Simulation summary

When Ca3Cl3SSe2Tl3 (#8) is calculated with rVV10, the bulk modulus B is 27 GPa. We ran r2SCAN on Ba2O6SnZr (#123) and found that its atomic volume is 14.5 A^3/atom. When AuIr5 (#123) is calculated with HSE06, the atomic volume is 14.5 A^3/atom. When lithium platinate (#12) is calculated with PBEsol, the lowest optical phonon frequency at Γ (imaginary shown as negative) is 147.1 cm-1, the one-third of the trace of the high-frequency dielectric tensor is 5.466 and the n_avg (long-wavelength limit, mean over directions) is 2.338.